Computed values

Calculations on interstitial H in SrTaF7 (P21/m) with DD-RSH-CAM yield a transition level ε(+1/-1) measured from the VBM of 8.67 eV and a transition level ε(+1/-1) measured down from the CBM of 3.04 eV.
Calculations on a Li dopant on a Mg site (LiMg) in tetragonal ordered Mg0.5Cd0.5Se (P-4m2) with r2SCAN+rVV10 with HSE06 band edges (remark: further charges may be stable) yield a transition level ε(0/-1) measured from the VBM of 0.62 eV and a transition level ε(0/-1) measured down from the CBM of 1.87 eV.
Calculations on Te on the Sb site (TeSb) in rhombohedral ScSb3Te6 (R-3m) with r2SCAN+rVV10 with HSE06 band edges yield a transition level ε(+1/-1) measured from the VBM of 0.57 eV and a transition level ε(+1/-1) measured down from the CBM of 0.41 eV.
Calculations on a S vacancy (VS) in orthorhombic Mg2CdSeS2 (Cmc2_1) with HSE06 (remark: further charges may be stable) yield a transition level ε(+2/0) measured from the VBM of 1.81 eV and a transition level ε(+2/0) measured down from the CBM of 1.63 eV.
With HSE06, we obtain for a N dopant on an O site (NO) in cubic Bi12TiO20 (I23) (Wyckoff position 8c at (0.19, 0.19, 0.19)) a transition level ε(+3/+2) measured from the VBM of 1.25 eV and a transition level ε(+3/+2) measured down from the CBM of 2.28 eV.
With r2SCAN with HSE06 band edges, we obtain for a Be vacancy (VBe) in cubic Zn3BeSe4 (P-43m) a transition level ε(-1/-2) measured from the VBM of 1.03 eV and a transition level ε(-1/-2) measured down from the CBM of 1.96 eV.
Calculations on a Te vacancy (VTe) in tetragonal Ga2TeSe2 (I4_1md) with DD-RSH-CAM (remark: further charges may be stable) yield a transition level ε(+2/0) measured from the VBM of 0.49 eV, a transition level ε(+2/0) measured down from the CBM of 2.46 eV, a transition level ε(0/-1) measured from the VBM of 1.91 eV, a transition level ε(0/-1) measured down from the CBM of 1.04 eV, a transition level ε(-1/-2) measured from the VBM of 2.11 eV and a transition level ε(-1/-2) measured down from the CBM of 0.84 eV.
With HSE06, we obtain for interstitial H (H_{i}) in rhombohedral MgGa2Se2S2 (R-3m) a transition level ε(+1/-1) measured from the VBM of 2.02 eV and a transition level ε(+1/-1) measured down from the CBM of 0.36 eV.